Calculated properties

Mn₂HF₃ (No. 129) | r²SCAN+U | mass density: 4.26 g/cm^3
CaBi3O6 (R-3) | DFT (r2SCAN) | incompressibility: 85 GPa
pyrochlore praseodymium stannate, temperature: 300 | r²SCAN+rVV10 | lattice contribution to the thermal conductivity at 300 K, maximized over direction (Boltzmann equation, r2SCAN functional): 6.66 W/mK | lattice contribution to the thermal conductivity at 300 K (directional average, single isotope per element, r2SCAN + BTE): 6.68 W/mK | four-phonon scattering fraction for heat-carrying modes at 300 K from the Boltzmann transport equation with r2SCAN: 6.0 % | cutoff MFP giving half of the total lattice thermal conductivity at 300 K by the BTE with the r2SCAN meta-GGA: 97.5 nm | κ_ph,a (300 K, r2SCAN BTE): 6.66 W/mK | phonon thermal conductivity along b at 300 K from r²SCAN Boltzmann transport calculations: 6.66 W/mK
RbTlEr4Ta2W4O24 (C2) | PBE0 (remark: without LO-TO splitting) | highest phonon wavenumber at q = 0 (without LO–TO splitting): 989 1/cm